Simulation summary

[DFT (PBEsol)] KO3Br in R3m, applied [0001]–[11-20] shear of +1.5%: orientationally averaged effective hole mass (harmonic average) = 1.356 m_0, total energy per atom referenced to zero strain = 0.242 meV atom⁻¹, shear component of the stress tensor = 0.244 GPa
[RPBE] orthorhombic BaTiO3: orientationally averaged effective hole mass (harmonic average) = 1.481 m_0
[r2SCAN+D3(BJ)] Na2Nb2O3Se3 in R3, on the lattice of Na2Nb2O3S3: orientationally averaged effective hole mass (harmonic average) = 0.538 m_0
[DFT (PBEsol)] Ge3N4 in I-43d, ε_[110] = -1.2%, uniaxial (remark: doubtful): orientationally averaged effective hole mass (harmonic average) = 1.483 m_0
[PBE+D3(BJ)] Mo4S5Se3 in Pm, biaxially strained by +0.8% in the (001) plane: orientationally averaged effective hole mass (harmonic average) = 0.766 m_0, total energy per atom referenced to zero strain = 1.653 meV atom⁻¹, mean in-plane stress (negative in compression) = 1.986 GPa
[DFT (PBEsol)] InGa2N3 (indium gallium nitride) in P3m1: orientationally averaged effective hole mass (harmonic average) = 0.287 m_0
[DFT (PBE)] NiHfO3 (nickel hafnium oxide) in R-3 (remark: doubtful): orientationally averaged effective hole mass (harmonic average) = 5.516 m_0
[TASK] Sr2HfTiO6 (strontium hafnium titanium oxide) in P4/mmm (remark: doubtful): orientationally averaged effective hole mass (harmonic average) = 1.354 m_0
[r2SCAN+D3(BJ)] NaO in Immm, -2.4% biaxial strain in the (010) plane: orientationally averaged effective hole mass (harmonic average) = 2.662 m_0, total energy per atom referenced to zero strain = 5.339 meV atom⁻¹, mean in-plane stress (negative in compression) = -2.778 GPa
[GLLB-SC] Na2Si2O5 in Ccc2 (remark: doubtful): orientationally averaged effective hole mass (harmonic average) = 4.670 m_0
[rev-vdW-DF2] ZrTiPtSe6 (zirconium titanium platinum selenide) in R3 (remark: doubtful: the gap is so narrow that the bands may be inverted): orientationally averaged effective hole mass (harmonic average) = 0.257 m_0
[DFT (LDA)] Mg6Zn2Te7Se in Imm2, biaxially strained by -1.5% in the (001) plane: orientationally averaged effective hole mass (harmonic average) = 0.268 m_0